Computed values

r2SCAN predicts that ScTi5Fe6 (Immm) has an electrons per atom (filled shells, Sc 3d) of 2.1, a band centre from the Fermi level (filled shells, Sc 3d) of -2.00 eV, an electrons per atom (filled shells, Ti 3d) of 2.9, a band centre from the Fermi level (filled shells, Ti 3d) of -2.08 eV, an electrons per atom (filled shells, Fe 3d) of 7.0 and a band centre from the Fermi level (filled shells, Fe 3d) of -1.64 eV.